Simulation summary

Compound; Symmetry; System; Theory; Remark; Result
TiSi2; Cmcm; Ge on Si's site, the lowest of the inequivalent sites; optB86b-vdW on r2SCAN geometries; not checked against measurements; solution energy of Ge relative to bulk Ge and bulk Si 0.26 eV
tantalum (Ta); Im-3m; lithium substitutional (LiTa); optB86b-vdW on r2SCAN geometries; not checked against measurements; solution energy of Li relative to bulk Li 1.66 eV
dimolybdenum carbide (Mo2C); Pbcn; fluorine at an interstitial site (F_i), most stable site, F taken from F2 gas; PBEsol on rescaled r2SCAN geometries; not checked against measurements; "energy of solution ΔE_sol (ZPE not included) 0.83 eV; energy of solution corrected for zero-point vibrations using r2SCAN frequencies 0.86 eV"
trinickel silicide (Ni3Si); Pm-3m; zirconium substituting for nickel (ZrNi); optB86b-vdW on r2SCAN geometries; not checked against measurements; solution energy of Zr relative to bulk Zr and bulk Ni 0.82 eV
dititanium nitride (Ti2N); P42/mnm; V_Ti–Ar complex, Ar next to 4 N and 5 Ti, including the vacancy's formation, Ar taken from Ar gas, removed Ti referred to the pure element; r2SCAN+rVV10 on rescaled r2SCAN geometries; not checked against measurements; "energy of solution ΔE_sol (ZPE not included) 8.13 eV; energy of solution corrected for zero-point vibrations using r2SCAN frequencies 8.17 eV"
diniobium nitride (Nb2N); P-31m; manganese substituting for niobium (MnNb), rich limits set by the pure elements or spontaneous vacancies, ignoring other compounds; PBEsol on r2SCAN geometries; not checked against measurements; "solution energy of Mn under Nb-rich conditions, relative to bulk Mn 1.80 eV; solution energy of Mn under N-rich conditions, relative to bulk Mn 0.19 eV"
platinum dialuminide (PtAl2); Fm-3m; potassium substituting for aluminum (KAl); RPBE on r2SCAN geometries; not checked against measurements; solution energy of K relative to bulk K and bulk Al 3.79 eV
molybdenum phosphide (MoP); P-6m2; tungsten substituting for molybdenum (WMo), rich limits set by the pure elements or spontaneous vacancies, ignoring other compounds; optB86b-vdW on r2SCAN geometries; not checked against measurements; "solution energy of W under Mo-rich conditions, relative to bulk W 0.50 eV; solution energy of W under P-rich conditions, relative to bulk W -0.88 eV"
palladium silicide (Pd2Si); P-62m; copper substituting for silicon (CuSi), the lowest of the inequivalent sites; r²SCAN; not checked against measurements; solution energy of Cu relative to bulk Cu and bulk Si 1.54 eV
titanium carbide (TiC); Fm-3m; antimony substituting for titanium (SbTi); optB86b-vdW on r2SCAN geometries; not checked against measurements; solution energy of Sb relative to bulk Sb and bulk Ti 7.10 eV
amorphous phase of Na2Si2O5; -; one N2 molecule, at one cell's lowest site, centred 2.85 Å from the nearest atom of the undisturbed glass, closest contact N to Na 2.45 Å; PBE0-D3(BJ) on r2SCAN+rVV10 geometries; "not checked against measurements; a learned potential made the glass"; solution energy (relative to the free gas, negative if bound) -0.10 eV
antimony interstitial in amorphous SiBCN with 8% hydrogen; -; charge +4, Fermi level at mid-gap, mean over cells' lowest sites; DD-PBE0 on r2SCAN geometries; "not checked against measurements; the glass is a bond-switching model; the guest binds to a flaw of the glass in some cells; the glass settled further in some cells"; solution energy referenced to the isolated Sb atom 2.80 eV
Ti5Si3; P63/mcm; Be on Si's site; RPBE on r2SCAN geometries; not checked against measurements; solution energy of Be relative to bulk Be and bulk Si 1.84 eV
niobium disilicide (NbSi2); P6222; lithium substituting for niobium (LiNb), rich limits set by the pure elements or spontaneous vacancies, ignoring other compounds; optB86b-vdW on r2SCAN geometries; not checked against measurements; "solution energy of Li under Nb-rich conditions, relative to bulk Li 2.37 eV; solution energy of Li under Si-rich conditions, relative to bulk Li 0.78 eV"
single interstitial Bi atom in a-W64B20N16; -; relaxed from the largest voids, mean over sites; RPBE on r2SCAN geometries; "not checked against measurements; a learned potential made the glass"; solution energy relative to bulk Bi 2.95 eV
trimolybdenum silicide (Mo3Si); Pm-3n; zinc substituting for silicon (ZnSi), rich limits set by the pure elements or spontaneous vacancies, ignoring other compounds; PBEsol on r2SCAN geometries; not checked against measurements; "solution energy of Zn under Mo-rich conditions, relative to bulk Zn -0.22 eV; solution energy of Zn under Si-rich conditions, relative to bulk Zn 1.26 eV"